{"formula": "Na3As-type Rb3Sb", "case": "Ba_Rb, 4f site at (1/3, 2/3, 0.58), at the chemical potential limit minimizing the defect formation energy", "xc": "r²SCAN+rVV10 with HSE06 band edges", "formation energy in the +1 charge state with the Fermi level at the valence band maximum [eV]": -0.32, "formation energy in the 0 charge state with the Fermi level at the valence band maximum [eV]": 0.31}
{"formula": "CdSiAsP", "sg": "I212121", "case": "O on As's site, in the growth that favours it most", "xc": "r²SCAN with HSE06 band edges", "formation energy in the +1 charge state with the Fermi level at the valence band maximum [eV]": 1.37, "formation energy in the 0 charge state with the Fermi level at the valence band maximum [eV]": 2.96, "formation energy in the -1 charge state with the Fermi level at the valence band maximum [eV]": 3.49}
{"formula": "tetragonal Ag2InGaTe4", "sg": "I-4", "case": "Ag_In, in the growth limit that most favours this defect", "xc": "r²SCAN+rVV10 with HSE06 band edges", "remark": "further charges may be stable", "formation energy in the 0 charge state with the Fermi level at the valence band maximum [eV]": 1.27, "formation energy in the -1 charge state with the Fermi level at the valence band maximum [eV]": 1.37, "formation energy in the -2 charge state with the Fermi level at the valence band maximum [eV]": 1.83}
{"formula": "orthorhombic Y2WO6", "sg": "P212121", "case": "O_i, in the growth limit that most favours this defect", "xc": "r²SCAN with HSE06 band edges", "formation energy in the +2 charge state with the Fermi level at the valence band maximum [eV]": -0.68, "formation energy in the +1 charge state with the Fermi level at the valence band maximum [eV]": 0.57, "formation energy in the 0 charge state with the Fermi level at the valence band maximum [eV]": 2.26, "formation energy in the -1 charge state with the Fermi level at the valence band maximum [eV]": 5.01, "formation energy in the -2 charge state with the Fermi level at the valence band maximum [eV]": 7.48}
{"formula": "tetragonal ordered Ge0.5Si0.5S2", "sg": "I-4", "case": "Sb_Ge, in the growth limit that most favours this defect", "xc": "r²SCAN with HSE06 band edges", "formation energy in the +1 charge state with the Fermi level at the valence band maximum [eV]": -0.66, "formation energy in the 0 charge state with the Fermi level at the valence band maximum [eV]": 1.16, "formation energy in the -1 charge state with the Fermi level at the valence band maximum [eV]": 3.31}
{"formula": "K2Pb(SO4)2", "sg": "R-3m", "case": "Bi on Pb's site, in the growth that favours it most", "xc": "r²SCAN with HSE06 band edges", "remark": "further charges may be stable", "formation energy in the +1 charge state with the Fermi level at the valence band maximum [eV]": -2.68, "formation energy in the 0 charge state with the Fermi level at the valence band maximum [eV]": 1.49, "formation energy in the -1 charge state with the Fermi level at the valence band maximum [eV]": 6.19}
{"formula": "monoclinic C6H3Cl2OTl", "sg": "P21/c", "case": "Vac_Tl, atomic chemical potentials pinned by the products of host decomposition", "xc": "r²SCAN+rVV10 with HSE06 band edges", "remark": "further charges may be stable", "formation energy in the 0 charge state with the Fermi level at the valence band maximum [eV]": 0.04, "formation energy in the -1 charge state with the Fermi level at the valence band maximum [eV]": 1.23}
{"formula": "rhombohedral CsMgH3", "sg": "R-3m", "case": "Sr_Cs, Wyckoff 6c, x = 0, y = 0, z = 0.21, at equilibrium with the competing phases the host would decompose into", "xc": "r²SCAN with HSE06 band edges", "remark": "further charges may be stable", "formation energy in the +1 charge state with the Fermi level at the valence band maximum [eV]": -2.00, "formation energy in the -1 charge state with the Fermi level at the valence band maximum [eV]": 5.99}
{"formula": "α-Bi2O2(SeO3)", "case": "Vac_O, 4a site, fractional coordinates 0, 0, 0.25, growth limit where the defect forms most readily", "xc": "r²SCAN+rVV10 with HSE06 band edges", "remark": "further charges may be stable", "formation energy in the +2 charge state with the Fermi level at the valence band maximum [eV]": -3.00, "formation energy in the +1 charge state with the Fermi level at the valence band maximum [eV]": 0.09, "formation energy in the 0 charge state with the Fermi level at the valence band maximum [eV]": 2.37}
{"formula": "CdSnAsP", "sg": "I212121", "case": "interstitial H, in the growth that favours it most", "xc": "r²SCAN+rVV10 with HSE06 band edges", "formation energy in the +1 charge state with the Fermi level at the valence band maximum [eV]": 0.70, "formation energy in the 0 charge state with the Fermi level at the valence band maximum [eV]": 1.44, "formation energy in the -1 charge state with the Fermi level at the valence band maximum [eV]": 2.77}
{"formula": "orthorhombic Ge4Se9", "sg": "Pca21", "case": "Sb_Se, 4a site, fractional coordinates 0.15, 0.34, 0.48, growth limit where the defect forms most readily", "xc": "r²SCAN+rVV10 with HSE06 band edges", "formation energy in the +1 charge state with the Fermi level at the valence band maximum [eV]": 1.31, "formation energy in the 0 charge state with the Fermi level at the valence band maximum [eV]": 2.01, "formation energy in the -1 charge state with the Fermi level at the valence band maximum [eV]": 3.62}
{"formula": "cubic ordered AlSb0.125As0.875", "sg": "F-43m", "case": "Si_Al, Wyckoff site 16e at 0.13, 0.13, 0.13, growth conditions giving the lowest defect formation energy", "xc": "r²SCAN with HSE06 band edges", "formation energy in the +1 charge state with the Fermi level at the valence band maximum [eV]": -0.27, "formation energy in the 0 charge state with the Fermi level at the valence band maximum [eV]": 1.35, "formation energy in the -1 charge state with the Fermi level at the valence band maximum [eV]": 3.51}